1. NF3 adsorbed on bare Si(100), with buckled dimers (p(2×2)), coverage 0.85 per nm², intact: r2SCAN+rVV10 (remark: at best metastable, as a reacted form is lower in r2SCAN+rVV10) distortion energy of the surface on adsorption 0.03 eV, E_def(adsorbate) 0.03 eV, adsorbate-slab interaction energy, excluding deformation energies -0.36 eV, E_ads,nl (nonlocal dispersion part of the adsorption energy) -0.17 eV, adsorption ΔZPE 0.03 eV, harmonic wavenumber of the highest-frequency adsorbate mode 986 cm⁻¹
2. MgCp2 adsorbed on fluorinated wurtzite ZnO(10-10), with 11.9 F per nm², coverage 0.75 per nm², intact: r2SCAN+rVV10 (remark: partly dissociated, with a bond stretched by over 18%; the gap nearly closes, so it's sensitive to the cell and method; the surface is metastable, as it has a lower form; a bond of the surface opens) distortion energy of the surface on adsorption 1.86 eV, E_def(adsorbate) 1.73 eV, adsorbate-slab interaction energy, excluding deformation energies -5.27 eV, E_ads,nl (nonlocal dispersion part of the adsorption energy) -0.53 eV
3. SiPh(OMe)3 adsorbed on bare W(110), coverage 0.67 per nm², intact: r2SCAN+rVV10 distortion energy of the surface on adsorption 0.39 eV, E_def(adsorbate) 2.24 eV, adsorbate-slab interaction energy, excluding deformation energies -7.35 eV, E_ads,nl (nonlocal dispersion part of the adsorption energy) -1.26 eV
4. acetone adsorbed on amorphous HfO2 with 6.7 OH per nm², coverage 0.84 per nm², intact: r2SCAN+rVV10 (remark: one small patch, and a learned potential made the glass; a bond of the surface opens) distortion energy of the surface on adsorption 2.96 eV, E_def(adsorbate) 1.92 eV, adsorbate-slab interaction energy, excluding deformation energies -5.99 eV, E_ads,nl (nonlocal dispersion part of the adsorption energy) -0.38 eV
5. H2O over fluorinated c-Y2O3(111) (bixbyite, 3.1 F_br per nm²), coverage 0.52 per nm², intact: r2SCAN+rVV10 distortion energy of the surface on adsorption 0.13 eV, E_def(adsorbate) 0.03 eV, adsorbate-slab interaction energy, excluding deformation energies -1.26 eV, E_ads,nl (nonlocal dispersion part of the adsorption energy) -0.10 eV, adsorption ΔZPE 0.10 eV, harmonic wavenumber of the highest-frequency adsorbate mode 3835 cm⁻¹
6. Si2Cl6 on 2×1-reconstructed Si0.5Ge0.5(100) with both atoms of each dimer capped by one Cl, coverage 0.82 per nm², intact: r2SCAN+rVV10 (remark: one random arrangement of the alloy) distortion energy of the surface on adsorption 0.01 eV, E_def(adsorbate) 0.08 eV, adsorbate-slab interaction energy, excluding deformation energies -0.50 eV, E_ads,nl (nonlocal dispersion part of the adsorption energy) -0.37 eV
7. adsorbed SiCl3 on bare Cu(111), coverage 1.14 per nm², intact: r2SCAN+rVV10 distortion energy of the surface on adsorption 0.03 eV, E_def(adsorbate) 0.27 eV, adsorbate-slab interaction energy, excluding deformation energies -2.81 eV, E_ads,nl (nonlocal dispersion part of the adsorption energy) -0.46 eV, adsorption ΔZPE 0.01 eV, harmonic wavenumber of the highest-frequency adsorbate mode 521 cm⁻¹
8. Hf(NMe2)4 adsorbed on Ge(100)-(2×1), with one H on each dimer atom, coverage 0.78 per nm², intact: r2SCAN+rVV10 distortion energy of the surface on adsorption 0.01 eV, E_def(adsorbate) 0.03 eV, adsorbate-slab interaction energy, excluding deformation energies -0.72 eV, E_ads,nl (nonlocal dispersion part of the adsorption energy) -0.54 eV
9. α-quartz SiO2(0001) (9.7 geminal silanols per nm²) with adsorbed HCOOH, coverage 0.70 per nm², intact: r2SCAN+rVV10 distortion energy of the surface on adsorption 0.64 eV, E_def(adsorbate) 0.12 eV, adsorbate-slab interaction energy, excluding deformation energies -1.39 eV, E_ads,nl (nonlocal dispersion part of the adsorption energy) -0.13 eV, adsorption ΔZPE 0.05 eV, harmonic wavenumber of the highest-frequency adsorbate mode 3059 cm⁻¹
10. adsorbed SF4 on bare Ir(111), coverage 0.98 per nm², intact: r2SCAN+rVV10 (remark: at best metastable, as a reacted form is lower in r2SCAN+rVV10) distortion energy of the surface on adsorption 0.27 eV, E_def(adsorbate) 0.07 eV, adsorbate-slab interaction energy, excluding deformation energies -1.27 eV, E_ads,nl (nonlocal dispersion part of the adsorption energy) -0.39 eV, adsorption ΔZPE 0.03 eV, harmonic wavenumber of the highest-frequency adsorbate mode 804 cm⁻¹
11. atomic Cl adsorbed on TiN(111), with a full layer of F in the places of the next N, coverage 1.08 per nm²: r2SCAN+rVV10 (remark: an idealized termination; a bond of the surface opens) distortion energy of the surface on adsorption 2.50 eV, adsorbate-slab interaction energy, excluding deformation energies -5.36 eV, E_ads,nl (nonlocal dispersion part of the adsorption energy) -0.23 eV, adsorption ΔZPE 0.04 eV, harmonic wavenumber of the highest-frequency adsorbate mode 336 cm⁻¹
12. HF adsorbed on a free monolayer of WS2, coverage 0.72 per nm², intact: r2SCAN+rVV10 distortion energy of the surface on adsorption 0.00 eV, E_def(adsorbate) 0.01 eV, adsorbate-slab interaction energy, excluding deformation energies -0.16 eV, E_ads,nl (nonlocal dispersion part of the adsorption energy) -0.06 eV, adsorption ΔZPE 0.04 eV, harmonic wavenumber of the highest-frequency adsorbate mode 3881 cm⁻¹
13. CoCp2 adsorbed on amorphous Al2O3 with 7.2 OH per nm², coverage 0.90 per nm², intact: r2SCAN+rVV10 (remark: one small patch, and a learned potential made the glass; the surface is metastable, as it has a lower form) distortion energy of the surface on adsorption 0.04 eV, E_def(adsorbate) 0.01 eV, adsorbate-slab interaction energy, excluding deformation energies -0.90 eV, E_ads,nl (nonlocal dispersion part of the adsorption energy) -0.50 eV
14. RuO4/AlN(10-10) adsorption system with a bare substrate, coverage 1.08 per nm², intact: r2SCAN+rVV10 (remark: partly dissociated, with a bond stretched by over 18%; the gap nearly closes, so it's sensitive to the cell and method) distortion energy of the surface on adsorption 3.28 eV, E_def(adsorbate) 6.71 eV, adsorbate-slab interaction energy, excluding deformation energies -14.06 eV, E_ads,nl (nonlocal dispersion part of the adsorption energy) -0.42 eV, adsorption ΔZPE 0.04 eV, harmonic wavenumber of the highest-frequency adsorbate mode 1008 cm⁻¹
15. atomic H adsorbed on bare TiC(100), coverage 0.82 per nm²: r2SCAN+rVV10 distortion energy of the surface on adsorption 0.12 eV, adsorbate-slab interaction energy, excluding deformation energies -2.97 eV, E_ads,nl (nonlocal dispersion part of the adsorption energy) -0.03 eV, adsorption ΔZPE 0.18 eV, harmonic wavenumber of the highest-frequency adsorbate mode 2726 cm⁻¹
16. octafluorocyclobutane adsorbed on β-Si3N4(0001) with 6.0 F and 6.0 NH per nm², coverage 0.67 per nm², intact: r2SCAN+rVV10 distortion energy of the surface on adsorption 0.00 eV, E_def(adsorbate) 0.01 eV, adsorbate-slab interaction energy, excluding deformation energies -0.52 eV, E_ads,nl (nonlocal dispersion part of the adsorption energy) -0.34 eV
17. HCHO on clean C54-TiSi2(001), coverage 0.64 per nm², intact: r2SCAN+rVV10 (remark: the thin slab distorts; the surface is metastable, as it has a lower form) distortion energy of the surface on adsorption 0.16 eV, E_def(adsorbate) 2.63 eV, adsorbate-slab interaction energy, excluding deformation energies -5.37 eV, E_ads,nl (nonlocal dispersion part of the adsorption energy) -0.20 eV, adsorption ΔZPE 0.08 eV, harmonic wavenumber of the highest-frequency adsorbate mode 3043 cm⁻¹
18. atomic O adsorbed on bare anatase TiO2(101), coverage 0.86 per nm²: r2SCAN+rVV10 distortion energy of the surface on adsorption 1.50 eV, adsorbate-slab interaction energy, excluding deformation energies -3.65 eV, E_ads,nl (nonlocal dispersion part of the adsorption energy) -0.12 eV, adsorption ΔZPE 0.09 eV, harmonic wavenumber of the highest-frequency adsorbate mode 977 cm⁻¹
19. EtCOOH adsorbed on Ru(0001), with a full layer of H in fcc hollows, coverage 0.99 per nm², intact: r2SCAN+rVV10 distortion energy of the surface on adsorption 0.00 eV, E_def(adsorbate) 0.00 eV, adsorbate-slab interaction energy, excluding deformation energies -0.47 eV, E_ads,nl (nonlocal dispersion part of the adsorption energy) -0.33 eV
20. SiCl4 adsorbed on a-Si2N2O (1.7 NH2 nm⁻², 3.4 OH nm⁻², 3.4 NH nm⁻²), coverage 0.85 per nm², intact: r2SCAN+rVV10 (remark: one small patch, and a learned potential made the glass; the surface is metastable, as it has a lower form) distortion energy of the surface on adsorption 0.00 eV, E_def(adsorbate) 0.01 eV, adsorbate-slab interaction energy, excluding deformation energies -0.45 eV, E_ads,nl (nonlocal dispersion part of the adsorption energy) -0.31 eV, adsorption ΔZPE 0.01 eV, harmonic wavenumber of the highest-frequency adsorbate mode 619 cm⁻¹
21. B2H6 adsorbed at the fluorinated (-111) face of monoclinic ZrO2, 18.0 F per square nanometre, coverage 0.75 per nm², intact: r2SCAN+rVV10 (remark: the surface is metastable, as it has a lower form) distortion energy of the surface on adsorption 0.09 eV, E_def(adsorbate) 0.03 eV, adsorbate-slab interaction energy, excluding deformation energies -0.50 eV, E_ads,nl (nonlocal dispersion part of the adsorption energy) -0.22 eV
22. HfCp(NMe2)3 adsorbed on bare Ti(0001), coverage 0.84 per nm², intact: r2SCAN+rVV10 (remark: the slab's magnetism is unchecked; the slab's magnetism is probably much exaggerated; at best metastable, as a reacted form is lower in r2SCAN+rVV10) distortion energy of the surface on adsorption 0.54 eV, E_def(adsorbate) 4.29 eV, adsorbate-slab interaction energy, excluding deformation energies -7.95 eV, E_ads,nl (nonlocal dispersion part of the adsorption energy) -0.92 eV
23. acetylacetone (enol) adsorbed on bare CoSi2(111), ending in a Si-Co-Si trilayer, coverage 0.91 per nm², intact: r2SCAN+rVV10 distortion energy of the surface on adsorption 0.23 eV, E_def(adsorbate) 2.97 eV, adsorbate-slab interaction energy, excluding deformation energies -4.45 eV, E_ads,nl (nonlocal dispersion part of the adsorption energy) -0.57 eV
24. AlCl3/InP(110) adsorption system with a bare substrate, coverage 0.68 per nm², intact: r2SCAN+rVV10 distortion energy of the surface on adsorption 0.41 eV, E_def(adsorbate) 1.08 eV, adsorbate-slab interaction energy, excluding deformation energies -3.88 eV, E_ads,nl (nonlocal dispersion part of the adsorption energy) -0.34 eV, adsorption ΔZPE 0.02 eV, harmonic wavenumber of the highest-frequency adsorbate mode 538 cm⁻¹